Computed values

Task: estimate the vdW-DF2 result for a tetragonal MgCN<sub>2</sub>(110) slab [I-42d] (9.5 Å thick film) (remark: doubtful: it includes the strain energy of another functional's geometry).
Answer: surface energy 0.59 J/m²